First-principles data

crystal & space group & case & theory & result \\
\hline
LaYO₂(O₂) & No. 8 & Sr(La) defect & r2SCAN, against HSE06's band edges & acceptor ionisation energy (E_A − E_V) 1.32 eV; deepest defect transition level, from the nearer of the VBM and CBM 1.32 eV \\
UCoNi & No. 74 & - & r²SCAN & equilibrium crystal shape (ECS) elongation 1.01; flatness of the Wulff construction 1.08; surface energy weighted by Wulff facet area fractions 1.93 J m-2; formation energy at a particle size of 5 nm 0.068 eV/atom; sphericity of the Wulff shape 0.97 \\
Ba₈Pd₈Zn₈H & No. 8 & NM calculation & r²SCAN & computed VBM–CBM gap 0.00 eV \\
Sr₂TiRuO₆ & No. 12 & - & r²SCAN & magnetic moment 0.20 μ_B/atom \\
Bi3InTe6 & Cm & - & r2SCAN+rVV10 & density 7.34 g/cm^3; ΔE vs. competing phases 14 meV/atom; atomisation energy per atom 2.82 eV/atom \\
Ni₁₅InSi₈O₃₂ & No. 8 & - & r2SCAN+U & E_f -2.02 eV/atom \\
ordered ZnTe₀.₂₅Se₀.₇₅ & No. 121 & - & r2SCAN+rVV10 & density 5.47 g/cm^3; ΔE vs. competing phases 14 meV/atom; atomisation energy per atom 2.91 eV/atom \\
Cu3Sn & Cmcm & - & r²SCAN & mean E_vac for a set of vacancies 0.44 eV \\